[r2SCAN] tetragonal Zr5AgHg2 [#139]: magnetic moment per atom = 0.00 μB per atom
[r2SCAN] NaGdPd14S16 [C2], (101) surface: surface energy γ = 0.94 J/m2
[r2SCAN] Cs2PbSe2 [P21/c]: ion-clamped dielectric constant (r²SCAN) = 4.61
[r2SCAN] Sm4Be2Al2O11 [C2]: modulus of rigidity (G) = 105 GPa, Young's modulus E = 264 GPa
[r2SCAN] orthorhombic Ni3Ir13 [#38], (111) face: surface energy γ = 2.59 J/m2
[r2SCAN] tetragonal BiSc2O2 [#139]: average volume per atom = 17.1 Å³ per atom
[r2SCAN's bands with HSE06's correction to the gap (with spin-orbit coupling)] orthorhombic Mg2CdSb2 [#73], temperature: 300, doping: 20: calculated band gap (+) or band overlap (−) with spin–orbit coupling = 0.77 eV
[a learned potential, Reuss's bound at 300 K, on a structure that the potential relaxed and DFT didn't] tetragonal Ti5N4 [#87]: Reuss bulk modulus at 300 K from a machine-learning interatomic potential = 237.4 GPa
[r2SCAN] hexagonal MoBe3 [#194]: average volume per atom = 9.8 Å³ per atom
[r2SCAN] monoclinic TeSe2 [#5]: magnetic moment per atom = 0.00 μB per atom
[r2SCAN] hexagonal Hf3WC4 [#194]: modulus of rigidity (G) = 210 GPa, Young's modulus E = 504 GPa
[r2SCAN] trigonal Ba24Ir(BO3)8P7 [#156], (10-11) face: surface energy γ = 0.64 J/m2
[HSE06] CaAlTaO5 [P21/c]: calculated smallest direct gap = 5.65 eV
[r2SCAN+U] tetragonal SrV11As8O35 [#75], neutral point defect Vac_As: change in net magnetic moment per vacancy = 1 Bohr magnetons
[r2SCAN with spin-orbit coupling, ΔSCF] monoclinic LiLa3Ta2O8F4 [#15], ion: Bi3+, site: La1: Stokes shift of the Bi³⁺ emission = 1.56 eV
[optB86b-vdW] LiNbF6 [P-31c]: calculated smallest direct gap = 5.56 eV